First-principles data

- a Si vacancy near the interface of SiO2 on Si(001) under 1.5% biaxial tension, 7.6 Å into the Si from interface 1, at a site bonded to 4 Si: HISS (remark: one site in one model; shallow levels aren't counted) stable charge state at the Si VBM 1 e, stable charge q with the Fermi energy at the bottom of the Si conduction band -1 e
- O vacancy with added H near the interface of La-doped HfO2/SiO2 on Si(001), 0.2 Å into the amorphous HfO2 from interface 2, the first interface of SiO2 with HfO2: HISS (remark: one site in one model; shallow levels aren't counted; the passivant doesn't stay bonded at the defect; includes a wider rearrangement of the stack; its depth differs with its charge) stable charge state at the Si VBM 3 e, stable charge q with the Fermi energy at the bottom of the Si conduction band 1 e
- a Si vacancy near the interface of Si4O5N2 on Si(001), 3.3 Å into the Si from interface 2, at a site bonded to 4 Si: TASK (remark: one site in one model; shallow levels aren't counted; includes a wider rearrangement of the stack; the carrier is trapped on other atoms nearby; probably a metastable form) stable charge state at the Si VBM 1 e, stable charge q with the Fermi energy at the bottom of the Si conduction band -2 e
- H interstitial near the Si(001) interface with Si$_{3}$N$_{4}$, 0.3 Å into the Si from interface 2, bonded to 1 N at charge +1, bonded to 1 N at charge -1: HSE06 (remark: one site in one model; shallow levels aren't counted; the H stays a proton, with its electrons on the stack's own atoms) stable charge state at the Si VBM 1 e, stable charge q with the Fermi energy at the bottom of the Si conduction band 0.00 e